First-principles data

## bare alpha-Al$_2$O$_3$ (0001), surface Al atom (bonded to 3 O, and to Cl of the adsorbate; 0.4 Å above the adsorbate-free surface's top heavy atom; one of 3 alike) beside intact adsorbed ZrCl4, at a coverage of 0.73/nm²
r²SCAN+rVV10 results
shortest bond length Al-O: 1.68 Å
longest bond length Al-O: 1.82 Å
bond length Al-Cl (to the adsorbate): 2.25 Å